Calculated properties

When LiFeP (P4/nmm) is calculated with PBEsol, the volume is 13.1 Å³ per atom.
We ran PBE on a neutral vacant carbon site (Vac$_{C}$) in silicon carbide (SiC) (R3m) (biaxial ε$_∥$ = -1% on (111), 54 atoms/cell) and found that its mean outward shift of the defect site's first shell of neighbours is -0.016 Å and its largest shift of a host atom is 0.046 Å.